{"formula": "2H-MoSe2:V (P63/mmc, 12.5% Mo-site substitution, [V] = 2.0×10²¹ cm⁻³)", "case": "bulk layered material, ordered neutral dopants, lattice constants fixed at pristine r2SCAN+rVV10 values, SOC neglected", "xc": "TASK on r2SCAN+rVV10 geometries", "remark": "not checked against measurements", "mean energy of the majority-spin V d level in the valence band (above the valence band edge) [eV]": -0.880, "bottom of the majority-spin V d level in the valence band (above the valence band edge) [eV]": -1.19, "top of the majority-spin V d level in the valence band (above the valence band edge) [eV]": -0.250, "filling of the majority-spin V d level in the valence band [%]": 98, "share on V of the majority-spin V d level in the valence band [%]": 31}